DFT results

Formula & Space group & Functional & Result \\
\hline
Sr2Sb & P4/nmm & r²SCAN+rVV10 shifted to the HSE06 gap & calculated absorption edge offset above E$_g$ 0.57 eV; direct absorption onset at α = 10 μm⁻¹ 1.08 eV; linear absorption coefficient (direct transitions, 589 nm) 26 per μm; ideal solar cell efficiency η (thickness L = 0.5 μm, direct absorption) 7.4 % \\
FeMoZr & No. 38 & r2SCAN & Zr 4d orbital occupancy per atom 3.1; centroid of the occupied Zr 4d PDOS (E$_F$ = 0) -1.85 eV; Mo 4d orbital occupancy per atom 5.4; centroid of the occupied Mo 4d PDOS (E$_F$ = 0) -2.30 eV; Fe 3d orbital occupancy per atom 6.6; centroid of the occupied Fe 3d PDOS (E$_F$ = 0) -2.68 eV \\
CuNb$_{13}$O$_{33}$ & No. 12 & r²SCAN shifted to the HSE06 gap & calculated absorption edge offset above E$_g$ 0.41 eV; direct absorption onset at α = 10 μm⁻¹ 4.46 eV; linear absorption coefficient (direct transitions, 589 nm) 0.00 per μm; ideal solar cell efficiency η (thickness L = 0.5 μm, direct absorption) 10.7 % \\
V6Fe5Ru & Immm & r2SCAN & formation energy per atom -0.09 eV atom⁻¹ \\
Cs$_2$CuSb & No. 63 & r²SCAN+rVV10 & Bader partial charge averaged over Cs sites 0.69 e; Bader partial charge averaged over Cu sites -0.27 e; Bader partial charge averaged over Sb sites -1.11 e \\
AgNi$_2$Y$_2$ & No. 127 & r2SCAN & formation energy per atom -0.34 eV atom⁻¹ \\
MgNiPdF6 & P42nm & r²SCAN+U & electron effective mass m$_n$* (density of states) 12 m0; CB effective density of states at 300 K 1.1e+21 cm⁻³; ΔE to next CB (same spin) 0.00 eV; effective mass (holes) 3.2 m0; effective hole mass for density of states calculations 9.2 m0; N$_v$ at 300 K 7.1e+20 cm⁻³ \\
La$_4$Sb$_5$Sc & No. 139 & r²SCAN+rVV10 & Bader partial charge averaged over La sites 1.58 e; Bader partial charge averaged over Sc sites 1.63 e; Bader partial charge averaged over Sb sites -1.59 e \\